Crystal	System	Functional	Remark	Result
ionizing collision of an electron with a free SiH2(NH2) molecule producing SiH(NH2) + H⁺ + 2e	-	B2GP-PLYP-D3(BJ)//ωB97X-D3(BJ)	not checked against measurements	thermochemical threshold energy at 0 K 15.75 eV
first transition state in the aqueous cleavage of the Si-Si bond of SiH(SiH3)(OH)-SiH3 (a cluster model of silicon) by F⁻	3 further explicit waters, etchant at 1 mol/L, associative path; at this point: Si-F forms	ωB97M-V/SMD//B3LYP-D4	-	Si-Si Wiberg bond order (bond to the leaving group) 0.94; intrinsic atomic orbital charge on the central Si 0.76 e; intrinsic atomic orbital charge on the leaving Si 0.34 e; Si-F Wiberg bond order (forming bond) 0.20